Calculations on the reaction Ge2H6(g) → Ge2H5* + H* (dissociative adsorption) at two neighbouring top atoms (bare Si and bare Si) on otherwise H-saturated Si(111) (lateral cell area of 1.15 nm²) with rev-vdW-DF2//r2SCAN+rVV10 (remark: r2SCAN+rVV10 missed its lab check on barriers) yield an activation barrier (from the adsorbed state) of 0.09 eV, a transition-state energy (relative to the separated reactants) of -0.52 eV and a reverse barrier of 2.24 eV. With rev-vdW-DF2//r2SCAN+rVV10, we obtain for the reaction Ru(C6H6)(chd) → Ru(C6H6)* + chd* (Ru(C6H6)(chd) = (benzene)(1,3-cyclohexadiene)ruthenium) on clean (110) facet of Mo (slab cell with a surface area of 1.12 nm²) (remark: r2SCAN+rVV10 missed its lab check on barriers; crowded by its periodic images; from a constrained structure, not a true saddle; the adsorbed molecule has a nearly broken bond) an activation barrier (from the adsorbed state) of 1.01 eV. With RPBE//r2SCAN+rVV10, we obtain for the etch step (*Si)SiF3 + *Ge-F → *Si + *Ge + SiF4(g) (SiF4 leaving, with a neighbour's F; once the site has reacted with 2 F2) on Si₀.₅Ge₀.₅(100)-(2×1) with one F per dimer atom (starting site geometry: one Si bound to F (1.56 Å), F (1.59 Å), F (1.60 Å) and Si (2.34 Å), cell area: 1.22 nm²) (remark: r2SCAN+rVV10 missed its lab check on barriers; one random arrangement of the alloy) an activation barrier of 0.57 eV and a reverse barrier (from an intermediate) of 1.51 eV. With rev-vdW-DF2//r2SCAN+rVV10, we obtain for the reaction HfCp(NMe2)3 → C11H22HfN3* + H* (by C-H scission; HfCp(NMe2)3 = (cyclopentadienyl)tris(dimethylamido)hafnium) at a full inhibitor layer of aniline (bound by aniline → C6H6N* + ½ H2; 2.0 per nm²) on clean (110) facet of W (slab cell with a surface area of 1.48 nm²) (remark: not checked against measurements; its electronic state is in doubt) an activation barrier (from the adsorbed state) of 0.68 eV.